First-principles data

[r2SCAN+rVV10] hexagonal RuMoSi [No. 189] (remark: doubtful: the average over energy may be far from the value at the Fermi level itself, and can even change the other way): DOS near EF (about ±0.2 eV) = 0.980 states/eV per atom
[optB88-vdW] orthorhombic Al6NbTi [No. 65], uniaxial strain ε = -0.5% along [100]: DOS near EF (about ±0.2 eV) = 0.327 states/eV per atom, strain energy Es = 0.302 meV per atom, uniaxial tensile stress (negative in compression) = -1.351 GPa